MACE-MPA-0 (machine-learned potential) predicts that a Zr-for-Sr substitution in Sr$_2$NiZn$_2$P$_3$ (space group P6$_3$/mmc) (1 out of 12) has a ΔE$_{sub}$ of 0.53 eV.

DFT-LDA gives the (110) surface of RuCo2Al (space group Fm-3m) (8.2 Å film) a computed band gap of 0.00 eV.

r2SCAN meta-GGA gives a neutral Li vacancy (site 2 of 3) in Li$_5$Tl$_2$ (space group R$\bar{3}$m) (28-atom host supercell) a mean density of states in a window of roughly ±0.4 eV centred on E$_F$ of 0.352 states/eV per atom.

DFT (PBEsol) gives a Co-for-Ni substitution in GdNiP (space group P6$_3$/mmc) (1 out of 12) a cell parameter a of 3.874 Å, a lattice constant c of 15.44 Å, a ⟨d⟩ from the doped site to its 3 NNs of 2.228 Å and a volume change per atom of -0.053 %.

PET-OMat-S (machine-learned potential) predicts that a P-for-S substitution (site 1 of 4) in TiMo$_3$S$_4$Se$_4$ (space group P3m1) (1 out of 16) (remark: doubtful: it includes the strain energy of another functional's geometry) has a ΔE$_{sub}$ of 1.37 eV.

r²SCAN+D3(BJ) gives the (100) face of Ca$_2$GeP$_2$ (space group Cmc2$_1$) (film thickness 3.8 Å) an IP of 2.88 eV.

optB86b-vdW gives Ti2Cu3Ga (space group P2/m) a net magnetization of 0.32 μB per atom.

r²SCAN+rVV10 gives a sheet of Ca2CdI6 (space group P-31m) (4 layers) a cleavage energy of 0.19 J/m2.

PET-OMAD-S (machine-learned potential) gives Ba$_4$Te$_3$Se (space group Im$\bar{3}$m) a compression modulus of 35 GPa.

r²SCAN+rVV10 predicts that the (110) face of MgTiAuAg (space group F$\bar{4}$3m) (film thickness 4.6 Å) has a workfunction of 4.24 eV.

r²SCAN+rVV10 predicts that Ga substituting for Cd in CsMg2Cd2As3 (space group Pmmm) (1 in 8) (remark: doubtful: it includes the strain energy of another functional's geometry) has a ΔE$_{sub}$ of 0.54 eV.

rev-vdW-DF2 gives a neutral W vacancy (next to 4 S and 2 Se) in TaW$_3$S$_4$Se$_4$ (space group Imm2) (24-atom supercell, referenced to the pure elements) (remark: doubtful: it includes the strain energy of another functional's geometry) a defect formation energy of 4.12 eV.

HSE06 hybrid DFT predicts that the (10$\bar{1}$0) face of YCuPb (space group P6$_3$mc) (film thickness 7.9 Å) has a workfunction of 4.33 eV.

optB88-vdW predicts that a Pb-for-Sn substitution (4-fold site) in La$_2$Rh$_4$GaSn$_3$ (space group C222) (1 out of 9) has a mean density of states in a window of roughly ±0.4 eV centred on E$_F$ of 0.713 states/eV per atom.

HSE06 hybrid DFT predicts that In$_2$AlF$_6$ (space group C2/m) (remark: doubtful: it includes the strain energy of another functional's geometry) has a ΔE$_f$ of -2.78 eV atom⁻¹.

DFT-LDA predicts that a neutral Sb vacancy (next to 4 Ga) in GaAlSb$_2$ (space group P$\bar{4}$m2) (48-atom supercell, referenced to the pure elements) (remark: doubtful: it includes the strain energy of another functional's geometry) has a defect formation energy of 3.22 eV.

r2SCAN meta-GGA gives a neutral S vacancy (site 1 of 2) in GaAlS$_3$ (space group R32) (70-atom host supercell) an average outward breathing displacement of the defect's nearest neighbours of -0.092 Å and a maximum host-atom displacement Δr$_{max}$ of 1.069 Å.

r2SCAN meta-GGA gives Y$_3$Zn$_2$Ga (space group C2/m) a volume of 22.7 Å3/atom.

HSE06+D3(BJ) predicts that the (001) surface of CuP2 (space group P21/c) (13.7 Å film) has a computed lowest direct band-gap energy E$_{dir}$ of 0.685 eV.

r²SCAN+SOC gives the (010) face of PdAuBi$_4$ (space group P2$_1$/c) (film thickness 6.8 Å) (remark: doubtful) a mean density of states in a window of roughly ±0.2 eV centred on E$_F$ of 0.423 states/eV per atom.

BEEF-vdW gives a neutral Sc vacancy (site 3 of 3) in YSc$_3$Cu$_4$ (space group P4/mmm) (32-atom host supercell) a mean density of states in a window of roughly ±0.4 eV centred on E$_F$ of 0.865 states/eV per atom.

r2SCAN meta-GGA predicts that neutral antisite Al on the Co sublattice (next to 4 Al, 4 Co and 4 Ni) in RhCo$_6$Ni$_2$Al$_3$ (space group Fmmm) (36-atom host supercell) has a mean density of states in a window of roughly ±0.4 eV centred on E$_F$ of 0.718 states/eV per atom, a spin polarization ratio near the Fermi energy of -51.15 %, a total spin moment m$_s$ of the cell of 32.51 μB and a maximum site-projected spin moment of 1.924 μB.

DFT (PBEsol) predicts that a Nb-for-Ta substitution (site 1 of 2) in Ta$_3$PbS$_6$ (space group P6$_3$/mcm) (1 out of 12) has a mean density of states in a window of roughly ±0.4 eV centred on E$_F$ of 0.310 states/eV per atom.

DFT (PBEsol) gives the (11$\bar{2}$0) face of SrCoSeO$_6$ (space group P312) (film thickness 7.3 Å) a net magnetization of 0.23 μB per atom.

MACE-MPA-0 (machine-learned potential) gives Cr$_3$W$_3$Os$_2$S$_8$ (space group P1) a θ$_D$ from elastic constants of 298.1 K.

DFT (PBEsol) predicts that Y$_3$Fe$_4$Si$_4$ (space group I$\bar{4}$3m) has a mean density of states in a window of roughly ±0.4 eV centred on E$_F$ of 0.860 states/eV per atom.

DFT (PBEsol) predicts that a Bi-for-Pb substitution (next to 4 S and 2 Se) in Pb$_3$SnS$_2$Se$_2$ (space group P$\bar{1}$) (1 out of 12) has a computed gap between the highest occupied and lowest unoccupied levels of 0.000 eV.

vdW-DF3-opt1 predicts that the (001) face of ZrF$_4$ (space group P2$_1$/c) (film thickness 15.3 Å) has an electron affinity χ of 5.19 eV.

optB88-vdW predicts that TaNb7N8 (space group P-6m2) has a mean density of states in a window of roughly ±0.4 eV centred on E$_F$ of 0.204 states/eV per atom.

HSE06 hybrid DFT gives the (101) face of VMo$_2$B$_2$ (space group P4/mbm) (film thickness 8.2 Å) a mean density of states in a window of roughly ±0.2 eV centred on E$_F$ of 0.319 states/eV per atom.

r2SCAN meta-GGA gives the (100) face of LaPtGa$_3$ (space group I4mm) (film thickness 4.3 Å) a mean density of states in a window of roughly ±0.2 eV centred on E$_F$ of 0.871 states/eV per atom.

DFT (PBEsol) predicts that a S-for-F substitution in SrCrF$_4$ (space group I4/mcm) (1 out of 16) has a total spin moment m$_s$ of the cell of 15 μB and a maximum site-projected spin moment of 3.145 μB.